Formula	Space group	Case	Method	Remark	Result
LiAl3	Pm-3m, No. 221	N_i-V_Li pair	r2SCAN + defect scattering theory	not checked against measurements	residual resistivity in the dilute limit 9.77 μΩ cm per at.%
initially unpassivated rhodium (111) surface with chlorine adsorbed to an areal density of 5.4 atoms/nm²	-	0.75 nm² cell	RPBE//r2SCAN+rVV10	r2SCAN+rVV10 missed its lab check on level shifts; r2SCAN+rVV10's magnetism here may be an artefact	work function 4.92 eV; change in work function from the unmodified surface -0.06 eV
monoclinic HfO2	P21/c	Nb on Hf's site next to interstitial N, charge +1, spin 1/2, about C1 symmetry, nucleus: O with 2 Hf at 2.06 Å and 1 Nb at 2.10 Å, 2.6 Å from the atom with the most spin	DFT-HSE06	this charge is never the stable one	principal ¹⁷O hyperfine value (smallest in size) -2.91 MHz; principal ¹⁷O hyperfine value (middle in size) -3.10 MHz; principal ¹⁷O hyperfine value (largest in size) -17.0 MHz; core-polarization part of the isotropic ¹⁷O hyperfine coupling 3.59 MHz
V_O–2H complex near the interface of a-Al2O3 on a-SiO2	-	2.6 Å into the amorphous Al2O3 from interface 1	HISS	one site in one model; a nearby site is lower; a lower state of another sort isn't counted; a lower structure may be missing; the passivant doesn't stay bonded at the defect; an unsure charge correction; not checked against measurements	binding energy (positive if bound) relative to 2 free H atoms (Fermi level at the VBM of amorphous Al2O3) 10.58 eV
oxygen in-diffusion at the ferromagnetic cobalt(0001) surface	-	the most weakly bound atom of an adsorbed layer of 4.2 O atoms/nm² (2 per cell), with the others left on the surface, from its most stable site up to 2.15 Å deep to that 2.15 to 4.3 Å deep	BEEF-vdW + harmonic transition-state theory on rescaled rev-vdW-DF2 geometries and vibrations	not checked against measurements; a lower route may have been missed	log10 of the rate constant in s⁻¹ (200 °C) -2.7; log10 of the rate constant in s⁻¹ (300 °C) 0.0; log10 of the rate constant in s⁻¹ (400 °C) 1.9
perovskite-phase BaZrO3 with Zn occupying 1 of the Ba sites in 8 formula units	-	stress-free, space group P1, pseudocubic axes a ≤ b ≤ c, single domain at 0 K and fixed strain	DFT-PBEsol	the same calculation in r2SCAN+rVV10 missed its lab check; the cell is polar, so this may be a frozen ferroelectric's response	mean static permittivity 38.2; static permittivity along a 38.9; static permittivity along b 38.9; static permittivity along c 36.9
a Ge dangling bond (backed by three Ge) with added F near the interface of nitrided GeO2 on Ge(001)	-	0.9 Å into the Ge from interface 2	DFT-r2SCAN	one site in one model; the site was built around H, so may be tight; a lower structure may be missing; not checked against measurements	binding energy (positive if bound) relative to a free F atom (charge 0 before and after) 4.51 eV; binding energy (positive if bound) relative to a free F atom (Fermi level at the VBM of Ge) 4.37 eV; binding energy (positive if bound) relative to a free F atom (Fermi level at mid-gap of Ge) 4.24 eV; binding energy (positive if bound) relative to a free F atom (Fermi level at the CBM of Ge) 4.10 eV
amorphous In-Zn oxide (In:Zn = 1:5)	-	Zn atom (with a share of the trapped electrons; neighbours O at 1.95 and 2.00 Å; nearest metal Zn at 2.37 Å; 4.43 Å from the defect) at interstitial H (charge -1; as a hydroxyl; nearest metals Zn at 2.4 Å, Zn at 2.5 Å, Zn at 2.7 Å, Zn at 2.8 Å and Zn at 2.8 Å)	DFT-r2SCAN	not checked against measurements; a learned potential made the glass; it may ionize in a larger cell; metals trap two of the electrons, and in HSE06 such forms are almost never as stable as charge +1; without the cell's charged background, about 0.2 eV higher per unit of positive charge; with the core hole its sign may differ	initial-state Zn 1s binding-energy shift (relative to its element's mean in the defect-free film) 0.93 eV; initial-state Zn 1s binding-energy shift (relative to the same atom without the defect) 0.42 eV
aniline adsorbed on β-Si3N4(0001) with 6.0 Si-H and 6.0 NH per nm²	-	coverage 0.67 per nm², intact	r2SCAN+rVV10	-	deformation energy of the surface 0.01 eV; deformation energy of the adsorbate 0.00 eV; interaction energy of the deformed adsorbate and surface -0.64 eV; nonlocal dispersion term of the adsorption energy -0.33 eV
amorphous TiSi2O6 network	-	one Xe atom, at one cell's bottleneck, in a ring of 4 Ti, 4 Si and 8 O atoms, centred 1.75 Å from the nearest atom of the undisturbed glass, closest contact Xe to O 2.91 Å	PBE0-D3(BJ) on r2SCAN+rVV10 geometries	not checked against measurements; a learned potential made the glass; bonds of the glass change	barrier to permeation (highest point of the easiest path through the glass, relative to the free gas) 2.67 eV; barrier to diffusion (highest point of the easiest path through the glass, relative to the lowest site) 2.93 eV
HfZrO4	Pc	W on Hf's site next to a vacancy of Hf, polar orthorhombic phase, Hf and Zr in alternate (001) planes, charge -1, spin 1/2, about C1 symmetry, nucleus: Zr with 7 O at 2.01 to 2.28 Å, 2.15 Å from the atom with the most spin	DFT-HSE06	this charge is never the stable one; the isotropic part lacks core polarization	axial ⁹¹Zr hyperfine coupling b (A∥ = a + 2b) -1.10 MHz
Se_N substitutional at a three-Ga-backed N dangling-bond site near a SiO2/polar-face GaN interface	-	1.0 Å into the GaN from interface 2, the N face, (000-1), of GaN against SiO2	HISS	one site in one model; includes a wider rearrangement of the stack; its depth differs with its charge; the same calculation in HSE06 missed its lab check	transition level above valence band of GaN (+2/0) 0.58 eV
CuAu-I ordered GaInAs2	-	Pt_Ga, an ordered alloy, in its lowest form at each charge	DFT-HSE06	not checked against measurements	change in formation energy at a hydrostatic volume change of -1.5% (charge 0) -20 meV; change in formation energy at a hydrostatic volume change of +1.5% (charge 0) 19 meV; change in formation energy at -2% biaxial strain in the (001) plane (charge 0) 171 meV; change in formation energy at +2% biaxial strain in the (001) plane (charge 0) -155 meV; change in formation energy at -1% strain under uniaxial stress along [100] of the tetragonal cell in the most favourable orientation (charge 0) 6 meV; change in formation energy at +1% strain under uniaxial stress along [100] of the tetragonal cell in the most favourable orientation (charge 0) -71 meV
In-Ga-Zn oxide (amorphous, 1:2:1 metal atomic ratio)	-	O atom (neighbours Ga at 1.80 Å (which has 4 O), Zn at 1.96 Å (4 O), In at 2.13 Å (5 O); 3.04 Å from the defect) at interstitial H (charge -1; as H on metal; nearest metals In at 1.7 Å, Ga at 2.5 Å, Ga at 3.1 Å, Ga at 3.1 Å and In at 3.2 Å)	LAK on r2SCAN geometries	such values missed their lab check; a learned potential made the glass; usually not the lowest form at this charge	quadrupole coupling C_Q of ¹⁷O -3.71 MHz; field-gradient asymmetry η 0.71
diamond cubic Si	Fd-3m, No. 227	Sn_Si-Cu_i pair, charge 0, spin 1/2, about C2v symmetry, nucleus: Si with 4 Si at 2.36 to 2.38 Å and 1 Cu at 2.77 Å, 2.77 Å from the atom with the most spin	r2SCAN on HSE06 geometries	probably depends on the cell's size	net spin on the atom (in its Voronoi cell) 0.013 electrons
carbon on the oxygen site with added fluorine near the interface of a-Al2O3 on a-InGaZnO4	-	1.2 Å into the amorphous InGaZnO4 from interface 1	DFT-r2SCAN	one site in one model; includes a wider rearrangement of the stack; not checked against measurements	binding energy (positive if bound) relative to a free F atom (charge +4 before and after) 2.45 eV
indium gallium oxide (amorphous, 1 In per 1 Ga)	-	Ga atom (bonded to 4 O; 3.66 Å from the defect) at an O vacancy (charge 0; the missing O was bonded to 2 In and 2 Ga; nearest metals In at 2.0 Å, Ga at 2.0 Å, Ga at 2.4 Å, In at 2.9 Å and In at 3.4 Å)	LAK on r2SCAN geometries	such values missed their lab check; a learned potential made the glass	quadrupole coupling C_Q of ⁷¹Ga -20.2 MHz
amorphous Si2N2O with 1.7 NH2, 3.4 OH and 3.4 NH per nm², after adsorbing 3.4 HCl per nm²	-	removal of one surface atom as H2O(g), 1.18 nm² cell	RPBE//r2SCAN+rVV10	not checked against measurements; a rebuilt layer, which a real surface needn't reach; an upper bound; one patch of a glass that a learned potential made; the starting surface has a lower form	removal energy (at the easiest site found, with any ligands taken from the surface) 1.00 eV
amorphous In-Ga-Zn oxide (In:Ga:Zn = 3:2:1)	-	O atom (bonded to 4 In; to 3 In without the defect; 3.80 Å from the defect) at interstitial H (charge +1; as a hydroxyl; nearest metals In at 2.6 Å, In at 2.7 Å, In at 2.7 Å, Ga at 2.8 Å and In at 3.0 Å)	DFT-r2SCAN	such values missed their lab check; a learned potential made the glass	quadrupole coupling C_Q of ¹⁷O 5.28 MHz; field-gradient asymmetry η 0.33
a single V adatom on bare TiN(111), ending in Ti	-	-	transition-state theory on RPBE with rev-vdW-DF2's prefactor	the same calculation in r2SCAN+rVV10 missed its lab check on barriers; the search for paths was incomplete; the program warned about an electronic state; the slab's magnetism may be an artefact	rate per path of hopping in the easiest direction (25 °C) 1.6e+10 s⁻¹; rate per path of hopping in the easiest direction (100 °C) 4.4e+10 s⁻¹
aqueous reaction Si(OH)F2-NHSiH3 + H3PO4 + H3O⁺ (Si–N cleavage, silicon nitride cluster model)	-	3 further explicit waters, etchant at 1 mol/L, its parts already together, associative path	LC-ωPBE-D3(BJ)/SMD//B3LYP-D4	this method missed its lab check; the change with temperature is unreliable; ωB97M-V's Si-N barriers are far below those from measured etch rates	log10 of the Eyring rate per bond in s⁻¹ (80 °C, 1 mol/L of preassociated etchant) 2.9; log10 of the Eyring rate per bond in s⁻¹ (160 °C, 1 mol/L of preassociated etchant) 2.8
cleavage by aqueous HF of the Ge–N bond in a GeF3-NH2 cluster modeling the oxidized surface of germanium nitride	-	3 further explicit waters, etchant at 1 mol/L, associative path	r2SCAN-D4/SMD//B3LYP-D4	this method missed its lab check	Gibbs energy of the fourth transition state relative to the separated reactants (Ge-N breaks and 3 H transfers, 25 °C) -22.1 kJ/mol; Gibbs energy of the product complex relative to the separated reactants (25 °C) -107.2 kJ/mol
alpha-Al2O3	-	Si_Al, net spin 1 μB at charge 0 and 0 μB at charge -1, in a metastable form at charge -1	DFT-r2SCAN	one charge is never the lowest (negative U); such energies were too low in their lab check	vertical photoionization energy (electron release from charge -1) 2.72 eV; vertical emission energy if radiative (hole capture at charge -1) 4.43 eV
silicon at the coincidence interface joining Ir(111) to bcc Ta(110)	-	one solute atom per 0.77 nm², matched at 6:5 surface cells, rotated by 19.5°, Ta strained by 0.8% and -1.3%	DFT-PBEsol	the same calculation in r2SCAN missed its lab check; an idealized interface, with no sites tried inside the Ta; the conductor would break within itself first	Rice-Wang change in the work of separation per solute atom (negative if embrittling) (solute on the Ta fracture surface) 0.08 eV
monoclinic HfO2(001) between TaN(001) electrodes	-	N atom (bonded to 1 Hf at 2.15 Å and 4 Ta at 2.26 to 2.32 Å; 2.7 Å from the defect's centre; 1.0 Å outside the electrode's outer plane) at interstitial H (1.8 Å into the monoclinic HfO2(001) from the electrode's outer plane) in a stack	LAK ΔSCF on r2SCAN geometries	atoms' shifts narrowly missed their lab check; one small model of the interface; the stack has a lower, rebuilt form	core-level N 1s binding-energy shift (relative to the same atom without the defect) -0.77 eV
AlI2 adsorbed on the Al-terminated Ni2Al3(10-11) surface	-	-	rev-vdW-DF2	some starts fell apart, so it may be short-lived	net Bader charge on the adsorbate -0.80 e; work function change on adsorption (one adsorbate per 1.21 nm²) 0.81 eV; highest harmonic wavenumber of the adsorbate 367 cm-1
reaction SiH2I2* → SiHI2* + H* on Si-terminated PtSi(011) (axes b < a < c) precovered with 3.8 CH2CHCH2 per nm²	-	1.58 nm² cell	RPBE//rev-vdW-DF2	the barrier may be too high, as the path starts above the reactants' lowest state; the layer rearranges into a higher form than its reference, and a lower one may exist	reverse activation barrier from the separately adsorbed products 1.97 eV; energy of the transition state relative to the gas-phase reactant 1.74 eV
bare Ir(111)	-	ordered monolayer of the carboxylic acid C8H8O2 (R-COOH → RCOO* + ½ H2, R = benzyl), 3.93 molecules per nm², 2 per cell	r2SCAN+rVV10 on rev-vdW-DF2 geometries	not checked against measurements; a thicker slab probably binds a little more strongly	reaction energy per molecule (from the uncoated surface and the gas, negative if favourable) -1.61 eV
InAlP2 (P-4m2) doped with cadmium to 6.8×10²⁰ cm⁻³ (6.25% of the indium sites)	-	ordered alloy, periodic array of neutral dopants, at the undoped r2SCAN lattice, no spin-orbit coupling	HSE06 on r2SCAN geometries	not checked against measurements	Fermi level below the valence band edge 0.217 eV; Fermi level below the conduction band edge 2.417 eV
Hf on Ta's site in amorphous Ta50N32O18	-	mean over sites	PBEsol on r2SCAN geometries	not checked against measurements; a learned potential made the glass	substitution energy (against bulk Hf and bulk Ta) -0.66 eV
amorphous InGaZnO4 slab bearing 6.9 OH per square nanometer of surface	-	band of the C-H stretch of CH bonded to two C and O (one mode per cell) at the reacting site after the step O-AlMe(OiPr)* + H2O → O-Al(OH)(OiPr)* + CH4 (earlier: AlMe2(OiPr) monomer binds at O-H and loses Me as CH4), 1.2 nm² cell	r2SCAN+rVV10	such values missed their lab check in r2SCAN+rVV10; one small patch, and a learned potential made the glass; the product may have lower forms	harmonic wavenumber 3028 cm-1; anharmonic wavenumber (Morse estimate) 2898 cm-1; harmonic wavenumber with D in place of H 2232 cm-1
the transition state of the gas-phase protolysis GeCl(NH2)3 + NH3 → Ge(NH2)4 + HCl	-	singlet path, step 1 of 2	ωB97X-D3(BJ)	-	magnitude of the imaginary frequency 72 cm-1; total Hirshfeld charge on the first reactant's atoms -0.32 e